compound  system  theory  remark  result
thermal ALD of MoSi2 on Si-terminated hexagonal MoSi2(10-11) from MoCl5, then SiHCl3, then H2  doses: 10 Pa for 2 s then 100 Pa for 10 s then 100 Pa for 10 s, with 5 s purges  a mean-field microkinetic model on optB88-vdW//rev-vdW-DF2 (worse than guessing on published processes)  this model missed its lab check; some by-products' volatility is assumed; saturation is unsure, as dense layers rebuild the surface; no growth of MoSi2, with solid MoCl2 favoured; that may be false, as this functional puts deposition too far uphill  net Mo growth per cycle (100 °C) 0.00 atoms/nm²; net Si growth per cycle (100 °C) 0.00 atoms/nm²
thermal ALD of Mo on Mo(111) from MoF6, then Si2H6  doses: 10 Pa for 2 s then 100 Pa for 10 s, with 5 s purges  a mean-field microkinetic model on r2SCAN+rVV10//rev-vdW-DF2 (worse than guessing on published processes)  this model missed its lab check; some by-products' volatility is assumed; saturation is unsure, as dense layers rebuild the surface; no growth of Mo, with solid Mo3Si favoured; that may be false, as this functional puts deposition too far uphill  net Mo growth per cycle (100 °C) 0.00 atoms/nm²